r2SCAN ΔSCF predicts that an O atom (neighbours Ga at 1.90 Å (which has 4 O), Zn at 1.94 Å (4 O), Zn at 1.98 Å (3 O), Zn at 2.06 Å (4 O); 3.45 Å from the defect) at an O vacancy (charge 0; the missing O was bonded to 4 Zn; nearest metals Zn at 1.5 Å, Zn at 1.8 Å, Zn at 1.9 Å, Zn at 2.8 Å and Zn at 3.3 Å) in amorphous indium gallium zinc oxide with an atomic ratio of In:Ga:Zn = 1:1:4 (remark: not checked against measurements; a learned potential made the glass) has an O 1s core-level binding energy shift relative to the O average in the defect-free film of 0.27 eV. r2SCAN+rVV10 gives the 180-degree domain wall lying in (010) in ferroelectric Pca21 Hf0.889La0.056Ta0.056O2 (tetragonal distortion pattern preserved across the wall, polar layers aligned, single random configuration of 216 sites) a unit-cell edge a of a single domain of 5.252 Å, a lattice constant b (of a single domain) of 5.056 Å and a single-domain lattice constant c of 5.073 Å. r2SCAN predicts that a Ga atom (bonded to 5 O at 1.88 to 2.10 Å) in amorphous indium gallium zinc oxide with an atomic ratio of In:Ga:Zn = 2:2:1 (undefected host, quenched structure no. 2) (remark: such values missed their lab check; a learned potential made the glass) has a ⁷¹Ga QCC (C_Q) of 13.5 MHz and an asymmetry parameter of the nuclear quadrupole interaction of 0.82. harmonic transition-state theory on RPBE//rev-vdW-DF2 gives the dissociation of adsorbed Ti(NH3)F4 into adsorbed Ti(NH2)F4 and H on the N/Ti-terminated TiN(100) surface a 200 °C forward rate constant, log10(k/s⁻¹) of -3.7, a 300 °C forward rate constant, log10(k/s⁻¹) of -1.0, a 400 °C forward rate constant, log10(k/s⁻¹) of 0.8 and a log10 of the site-normalized backward rate constant in s⁻¹ at unit coverages, 300 °C of 3.4. r2SCAN-D4/SMD//B3LYP-D4 predicts that the aqueous cleavage of the In-N bond of [In(OH)3-NH2]⁻ (a cluster model of InN in an alkali) by F⁻ (extra explicit waters: 3, etchant: 1 M, path: new group binds to the metal first) (remark: this method missed its lab check; the change with temperature is unreliable; continuum solvation is poor at so high a charge; the metal has fewer neighbors than in many solids, so may react far more easily than its film; the metal may hold too few waters; ωB97M-V's barriers on metals are below measured ones) has a log10 of the Eyring rate constant per bond (s⁻¹) at 80 °C and 1 M etchant of 8.8. r2SCAN ΔSCF on r2SCAN+rVV10 geometries gives a surface Zn atom (bonded to 3 O, and to Cl of the adsorbate; 1.7 Å below the adsorbate-free surface's top heavy atom) beside reacted SiHCl3 (split into Cl2HSi (on O and Zn) and Cl (on Ga)) on bare amorphous InGaZnO4 (coverage 0.86 per nm²) (remark: its lab check passed, but had no case like this; one small patch, and a learned potential made the glass; its calibration, in a metal, may not carry over; other products may be lower) a Zn 2p3/2 binding energy (referenced to the vacuum level of the adsorbate-free surface, calibrated to one measured line) of 1027.63 eV. r2SCAN gives an In atom (neighbours O at 2.05, 2.13, 2.14 and 2.17 Å; H at 1.85 and 2.41 Å; nearest metal Zn at 3.17 Å; 1.85 Å from the defect) at an O vacancy holding two H (charge +1; as two H on metals; the missing O was bonded to 3 In and 1 Zn; nearest metals In at 2.2 Å, In at 2.2 Å, In at 2.5 Å, Zn at 2.6 Å and In at 3.3 Å) in amorphous In-Zn oxide (In:Zn = 2:1) (remark: a learned potential made the glass; the structure isn't a minimum in HSE06; this method's Ga and In couplings were 30 to 70% too small in two measured radicals; the isotropic part lacks core polarization; this form is never the stable one in HSE06) an isotropic part of the ¹¹⁵In hyperfine tensor of -104 MHz, a smallest-magnitude eigenvalue of the In-115 hyperfine matrix of -100 MHz, a ¹¹⁵In hyperfine interaction along the principal axis of second-strongest coupling of -105 MHz and a ¹¹⁵In A-tensor principal value (largest by absolute value) of -107 MHz. rev-vdW-DF2 gives atomic H adsorbed on Si-terminated ZrSi2(021) (axes c < a < b) a q_Bader(ads) of -0.64 e, an adsorption-induced work function shift Δφ for a surface area of 0.92 nm² per adsorbate of -0.09 eV and a largest harmonic frequency of the adsorbed species of 1730 cm^-1. r2SCAN+rVV10 gives a substrate-free HfO2 film with a thickness of 8 cation layers, cut parallel to the (101) plane of the polar Pca21 crystal (polar axis [001], (1×2) surface cell of 73 Å² with 3 × (F⁻ adsorbed on the P+ surface, F substituted for O on the P− surface)) (remark: not checked against measurements) a polymorph energy of the bulk from which the slab was cut, measured from the monoclinic (P21/c) bulk of 44.8 meV per cation, a vacuum level difference between the polar faces (positive minus negative) of 1.24 eV and an IP − IP_bare (each from the bulk valence band edge and averaged over both faces) of 1.00 eV. RPBE//r2SCAN+rVV10 predicts that the reaction La(OCH3)3* + 3 H* (on O) → La vacancy holding 3 H + La(OCH3)3(g) at a top La atom (originally bonded to 6 O) on pristine hexagonal La2O3(0001) (in-plane supercell area: 1.20 nm2) (remark: not checked against measurements) has an energy to desorb the etch product of 1.54 eV. HSE06 predicts that O_i in a-Ga-Zn-O (Ga:Zn = 1:2) (at a site where it rests at charge 0 as a peroxide ion, with O bonded to Zn at 1.97 Å, Ga at 2.21 Å, Zn at 2.24 Å, and O bonded to Zn at 1.93 Å, Zn at 2.00 Å) (remark: a learned potential made the glass; not checked against measurements, and a related check on crystals missed; a single hole may be bound too weakly; one site in one model; includes a lasting rearrangement of the glass) has an effective two-electron correlation energy (U_eff) of -0.84 eV. rev-vdW-DF2 predicts that adsorbed AlF(N(CH3)2)2 on the aluminum-terminated (110) surface of Al3Ta has a shortest Al-Ta distance (adsorbate Al, surface Ta) of 2.69 Å, a shortest adsorbate-surface Al-Al bond length of 2.71 Å, a shortest N-Al distance (adsorbate N, surface Al) of 2.11 Å, a shortest F-Al distance (adsorbate F, surface Al) of 1.93 Å, a max. Al-N bond length (adsorbate) of 1.97 Å and a d_C–N of the adsorbed species of 1.48 Å. PBE0-D3(BJ) gives the gas-phase reaction AlCl2(NHiPr) → AlCl2(NH2) + propene (remark: not checked against measurements) a heat of reaction at 298 K (ΔH, negative if exothermic) of 75.3 kJ/mol and a ΔS of reaction at T = 298 K and p = 1 bar of 177 J/(mol K). ωB97X-D3(BJ) predicts that gaseous NEtMe (name: ethylmethylaminyl radical) has a lowest sum of Hirshfeld atomic charges over one CH3 group of 0.01 e, a maximum Hirshfeld partial charge among the CH3 groups of 0.08 e, a Hirshfeld group charge of CH2 of 0.06 e, a N partial atomic charge (Hirshfeld) of -0.15 e, a lowest Hirshfeld spin population among the CH3 groups of 0.01 and a maximum Hirshfeld spin population on a single CH3 group of 0.12. LDA gives a NaCl-type MgO–BeO superlattice with (110) orientation (alternating 2 and 1 cation layers, stress-free, space group P21/m) (remark: not checked against measurements) a calculated bandgap energy of 4.80 eV. PBEsol gives the band of the Si-H stretch of SiH bonded to three Si (one mode per cell) at the reacting site after the step PH3(g) → PH2* + H* (at the two atoms of one dimer (bare Si and bare Si)) on clean Si(001)-2×1 (2.4 nm² cell) (remark: the product may have lower forms) an average bond length for the stretching mode of 1.506 Å. RPBE//r2SCAN+rVV10 predicts that the reaction O-Zr(NMe2)3* + H → O-Zr(NMe2)2* + HNMe2 (ligand's removal by a hydrogen atom; following O-H* + Zr(NMe2)4 → O-Zr(NMe2)3* + HNMe2; the grafted Zr is bonded to one O and one OH of the surface) on α-cristobalite SiO2(101) with 4.9 single silanols per nm² (1.63 nm² cell) (remark: not checked against measurements; an electron probably moves on adsorption; the surface has already gained unpaired spins) has a pre-reaction adsorption energy, negative when bound of -0.74 eV. r2SCAN+rVV10 gives the reaction Zn(CH3)2(g) → ZnCH3* + CH3* (dissociative adsorption; ZnCH3 goes to the As atom and CH3 to the Ga atom) at two bonded surface atoms (bare Ga and bare As) on bare GaAs(110) (1.35 nm² simulation cell) (remark: not checked against measurements) a pre-reaction adsorption energy, negative when bound of -0.58 eV and a reaction energy relative to the separated reactants of -1.38 eV. r2SCAN-D4//ωB97X-D3(BJ) predicts that the gas-phase dissociative ionization e⁻ + Htfac → CF3C(OH)CHC(O)CH2 + H⁺ + 2 e⁻ (parent molecule: trifluoroacetylacetone (enol)) has a thermodynamic threshold energy at 0 K of 17.45 eV. rev-vdW-DF2 predicts that CrCp2 adsorbed on bare Cu(111) (coverage 1.14 per nm², intact) (remark: the same calculation in r2SCAN+rVV10 missed its lab check) has an E_ads (negative for stable adsorption) of -0.77 eV. HSE06 on r2SCAN geometries predicts that an O atom (bonded to 4 Zn; 2.95 Å from the defect) at an O vacancy holding one H (charge +1; as H on metal; the missing O was bonded to 1 Ga and 2 Zn; nearest metals Ga at 1.8 Å, Zn at 1.9 Å, Zn at 2.3 Å, Zn at 2.6 Å and Ga at 3.3 Å) in amorphous In-Ga-Zn oxide (In:Ga:Zn = 1:3:6) (remark: such values missed their lab check; a learned potential made the glass) has a ¹⁷O C_Q of 2.44 MHz. r2SCAN-D4//PBE0-D3(BJ) gives the gas-phase reaction ZnMe(NEtMe) → ZnHMe + MeN=CHMe (remark: not checked against measurements) a single-step barrier height in enthalpy at 298 K of 152.7 kJ/mol. rev-vdW-DF2 gives Co(PF3)4 adsorbed on Al/Co-terminated CoAl(110) a shortest adsorbate-surface Co-Co bond length of 2.58 Å, a shortest Co-Al distance (adsorbate Co, surface Al) of 2.67 Å, a shortest F-Co distance (adsorbate F, surface Co) of 2.03 Å, a shortest P-Co distance (adsorbate P, surface Co) of 2.12 Å, a max. Co-P bond length (adsorbate) of 2.32 Å and a max. F-P bond length (adsorbate) of 1.79 Å. r2SCAN ΔSCF on r2SCAN+rVV10 geometries predicts that a surface Al atom (bonded to 6 Ru and Al, and to O of the adsorbate; 0.2 Å above the adsorbate-free surface's top heavy atom) beside reacted RuO4 (split into O2Ru (on Al and Ru) and 2 × O (on Al and Ru)) on clean RuAl(110) surface (adsorbate coverage of 1.00 per nm²) (remark: its lab check passed, but had no case like this; other products may be lower) has a XPS chemical shift of Al 2p3/2 from the substrate component of 0.50 eV, an initial-state term of ΔEB(Al 2p3/2) relative to the substrate line of 0.56 eV and a screening component of the substrate-referenced aluminum 2p3/2 binding-energy shift of -0.06 eV.